We ran rev-vdW-DF2 on tetragonal CdIn2F4 (cadmium indium fluoride) (I4/mmm) and found that its work function difference ΔΦ between the two faces of a free-standing layer is 0.00 eV and its isolated-layer electron affinity is 3.405 eV.